Task: estimate the r2SCAN+SOC result for Zr2PbC (space group P63/mmc) (remark: doubtful: it includes the strain energy of another functional's geometry).
Answer: E_f -0.84 eV/atom